Simulation summary

Task: estimate the optB88-vdW result for CrMn2Pt (space group #123) (remark: doubtful).
Answer: density of states within about 0.2 eV of the Fermi energy 0.978 states/eV per atom, average Fermi velocity 3.279 10⁵ m/s, spin polarization near the Fermi level -34.12 % and highest spin moment of any atom 2.389 μB

Task: estimate the r²SCAN result for FeCoSi2 (space group P4/mmm).
Answer: density of states within about 0.2 eV of the Fermi energy 0.363 states/eV per atom, average Fermi velocity 4.117 10⁵ m/s, spin polarization near the Fermi level 68.25 % and highest spin moment of any atom 0.707 μB

Task: estimate the GGA-PBEsol result for FrNaCuPo2 (space group #119).
Answer: density of states within about 0.2 eV of the Fermi energy 0.614 states/eV per atom

Task: estimate the GGA-PBEsol result for α-VIr (space group Cmmm) (+2.4% uniaxial strain along [010], other dimensions held).
Answer: density of states within about 0.2 eV of the Fermi energy 0.728 states/eV per atom, average Fermi velocity 2.608 10⁵ m/s, ΔE vs. the undeformed cell 10.11 meV atom⁻¹ and stress along the uniaxial loading direction (positive for tension) 9.792 GPa

Q: What does GGA-PBEsol give for MgTaCo2 (space group #123)?
A: The density of states within about 0.2 eV of the Fermi energy is 0.766 states/eV per atom, the average Fermi velocity is 2.772 10⁵ m/s, the spin polarization near the Fermi level is 18.13 % and the highest spin moment of any atom is 0.313 μB.

Q: What does r2SCAN+SOC give for SrCuPtSn2 (space group #119)?
A: The density of states within about 0.2 eV of the Fermi energy is 0.446 states/eV per atom.

Task: estimate the OFR2 result for AlB2-type HfB2 (+1.5% (10-10) biaxial strain).
Answer: density of states within about 0.2 eV of the Fermi energy 0.096 states/eV per atom, ΔE vs. the undeformed cell 7.956 meV atom⁻¹ and mean biaxial stress (tension positive) 8.797 GPa

Task: estimate the r²SCAN result for MgLaCu2 (space group #225) (+2.4% (111) biaxial strain).
Answer: density of states within about 0.2 eV of the Fermi energy 0.711 states/eV per atom, average Fermi velocity 4.316 10⁵ m/s and mean biaxial stress (tension positive) 1.477 GPa